Simulation summary

SrSnNCl [R3m]; GGA-PBEsol; calculated band gap 1.58 eV
In2PAs [P-4m2]; r2SCAN+D3(BJ); calculated band gap 0.62 eV
ScIn2AlO6 [R3]; GGA-PBE; calculated band gap 2.66 eV
TiRuIr2Si8 [Cmmm], at a pressure of 12 GPa; GGA-PBEsol; calculated band gap 0.00 eV
ordered In0.2Ga0.8N [R3m], +1.5% [11-20]/[1-100] shear strain; optB88-vdW; calculated band gap 0.58 eV; vs experimental value: In0.2Ga0.8N (alloy, P63mc): band gap = 2.4 eV (film, 298 K, n-type, corrected for Fermi energy using interpolated electron mass, resonant Raman scattering)
ordered AlSe0.75S0.25 [P3m1], (0001) biaxial strain, ε = -0.5%; GW (G0W0 from PBE); calculated band gap 2.14 eV
Zn3O2Te [Imm2]; GGA-PBE; calculated band gap 0.00 eV
Hf6CN5 [C2/m], [100] axis strained uniaxially by -1.6%; GGA-PBE; calculated band gap 0.00 eV